First-principles data

formula; symmetry; functional; result
FeLi2SiO4; Pmn21, orthorhombic; r²SCAN+U; "rms displacement of Li along the a axis at 298 K 0.100 Å; rms displacement u_rms of Li along [010] at T = 298 K 0.099 Å; square root of the c-axis mean-square displacement (MSD) of Li at 298 K 0.108 Å; rms displacement of Fe along the a axis at 298 K 0.075 Å; rms displacement u_rms of Fe along [010] at T = 298 K 0.091 Å; square root of the c-axis mean-square displacement (MSD) of Fe at 298 K 0.097 Å"
WTaMnO6; P42nm, tetragonal; r²SCAN+U; "square root of the c-axis mean-square displacement (MSD) of O at 298 K 0.073 Å; O RMS displacement ⊥ c at 298 K 0.079 Å"
Ba2Ca2BiSbO; I4mm; r²SCAN+rVV10; "square root of the c-axis mean-square displacement (MSD) of Sb at 298 K 0.097 Å; Sb RMS displacement ⊥ c at 298 K 0.092 Å; square root of the c-axis mean-square displacement (MSD) of O at 298 K 0.125 Å; O RMS displacement ⊥ c at 298 K 0.097 Å"
Y3SbO7; Cmcm; r2SCAN meta-GGA; "rms displacement of Y along the a axis at 298 K 0.086 Å; rms displacement u_rms of Y along [010] at T = 298 K 0.066 Å; square root of the c-axis mean-square displacement (MSD) of Y at 298 K 0.064 Å; rms displacement of Sb along the a axis at 298 K 0.053 Å; rms displacement u_rms of Sb along [010] at T = 298 K 0.049 Å; square root of the c-axis mean-square displacement (MSD) of Sb at 298 K 0.047 Å"